Formula & Space group & System & Theory & Remark & Result \\
\hline
Mg3Y3IrZn2 & P-62m & - & HSE & - & density of states within about 0.2 eV of the Fermi level 0.836 states/eV per atom \\
trigonal Ir$_{2}$Mg$_{3}$Si$_{2}$Zn & P3m1 & Mg-site Cd (next to 4 Ir, 4 Mg and 3 Si), 1/12 substitution & rVV10 & doubtful: it includes the strain energy of another functional's geometry & substitution energy 0.7 eV \\
rhombohedral Ge$_{3}$Te$_{4}$ & R$\bar{3}$m & atomically thin sheet, 2 layers thick & r²SCAN+rVV10 & doubtful & density of states within about 0.2 eV of the Fermi level 0.565 states/eV per atom \\
monoclinic Cd$_{2}$GeHg$_{2}$Se$_{8}$Si & C2 & - & HSE & - & energy of formation -0.5 eV per atom \\
L10 AuCu & - & Au-site Ag, doped with 6.25% silver & r²SCAN & - & density of states within about 0.4 eV of the Fermi level 0.262 states/eV per atom \\
monoclinic MnTaTe$_{2}$ & P2$_{1}$/c & - & PET-OMat-S (machine-learned potential) & doubtful: it includes the strain energy of another functional's geometry & energy of formation -0.3 eV per atom \\
KNaMg2Bi2 & P4mm & - & DSH & - & theoretical widest gap near the Fermi level 0.869 eV; theoretical gap between filled and empty levels 0.869 eV \\
Ti2AgAl3 & Cmmm & (010) surface, 12.4 Å film & DFT-LDA & - & density of states within about 0.2 eV of the Fermi level 0.764 states/eV per atom \\
rhombohedral BaF$_{6}$Re & R$\bar{3}$m & (11$\bar{2}$0) face, slab thickness = 7.5 Å & r²SCAN & - & largest spin moment on one atom 1.728 μB \\
rhombohedral C$_{3}$Nb$_{2}$VW & R3m & neutral W-on-vanadium antisite, supercell size: 28 atoms & r²SCAN+SOC & - & density of states within about 0.4 eV of the Fermi level 0.374 states/eV per atom \\
triclinic BiCrS$_{3}$ & P$\bar{1}$ & Bi-site Ti, 1/6 substitution & rVV10 & - & net spin moment of the cell 19 μB; largest spin moment on one atom 2.969 μB \\
Sc4CSeS2 & Cmmm & - & HISS & - & density of states within about 0.4 eV of the Fermi level 0.234 states/eV per atom; shear modulus (Hill average) 85.13 GPa; Young's modulus (Hill average) 205.0 GPa; energy of mixing from Sc4CSe3 and Sc4CS3 in the Cmmm structure -33.64 meV/atom; Poisson's ratio (Hill average) 0.204; longitudinal speed of sound in a polycrystal 7.455 km/s \\
tetragonal Co$_{2}$Fe$_{9}$Pt & P4/mmm & neutral Fe vacancy (next to 4 Co and 10 Fe), supercell size: 24 atoms & optB88-vdW & - & density of states within about 0.4 eV of the Fermi level 0.810 states/eV per atom; spin polarisation near the Fermi level -40.31 %; net spin moment of the cell 52.76 μB; largest spin moment on one atom 2.720 μB \\
ScTaS4 & P2/m & - & vdW-DF & - & theoretical band gap 0.2 eV \\
tetragonal Fe$_{3}$O$_{12}$RuSr$_{4}$ & P4/mmm & - & HSE & - & largest spin moment on one atom 4.048 μB \\
orthorhombic Ca$_{4}$MgS$_{5}$ & Immm & neutral interstitial Ca, 30-atom cell, chemical potentials of the pure elements & mBEEF & doubtful: it includes the strain energy of another functional's geometry & defect formation energy 2.9 eV \\